Simulation summary

At the r2SCAN+rVV10 level, a surface Hf atom (bonded to 6 O, and to Cl of the adsorbate; 1.0 Å below the adsorbate-free surface's top heavy atom) beside reacted MoO2Cl2 (split into ClMoO2 (on Hf and O) and Cl (on Hf)) on bare (001) surface of monoclinic HfO$_2$ (surface coverage 0.95 nm⁻²) (remark: the surface is metastable, as it has a lower form; other products may be lower) shows a shortest bond length Hf-O of 1.96 Å, a longest bond length Hf-O of 2.26 Å and a bond length Hf-Cl (to the adsorbate) of 2.55 Å.